DFT-r2SCAN predicts that an O atom (bonded to 1 Ga and 2 Zn; 3.28 Å from the defect) at an O vacancy holding one H (charge -1; as H on metal; the missing O was bonded to 1 In and 3 Zn; nearest metals In at 1.6 Å, In at 1.8 Å, Zn at 2.0 Å, Zn at 3.6 Å and In at 3.9 Å) in amorphous InGaZnO4 (cooled at 270 K/ps) (remark: not checked against measurements; a learned potential made the glass; metals trap two of the electrons, and in HSE06 such forms are almost never as stable as charge +1; includes a lasting rearrangement of the glass; without the cell's charged background, about 0.2 eV higher per unit of positive charge; with the core hole its sign may differ) has an initial-state oxygen 1s core-electron binding energy minus its mean value in the film without defects of -0.19 eV and an initial-state O 1s core-level binding energy shift relative to the same atom in the defect-free structure of -0.06 eV.

rev-vdW-DF2//r²SCAN+rVV10 gives the reaction O-H* + Hf(NMe2)4 → O-Hf(NMe2)3* + HNMe2 (Hf(NMe2)4 = tetrakis(dimethylamido)hafnium) at a full inhibitor layer of butyltrihydroxysilane (bound by Si(nBu)(OH)3 + H* → SiC4H11O2* + H2O; 2.8 per nm²), less one molecule per cell, on amorphous SiO$_2$ film surface with an areal OH density of 4.1/nm² (1.45 nm² cell) (remark: not checked against measurements; from a constrained structure, not a true saddle; one patch of a glass that a learned potential made; the slab has a lower form) a saddle-point energy relative to the isolated reactants of -1.35 eV.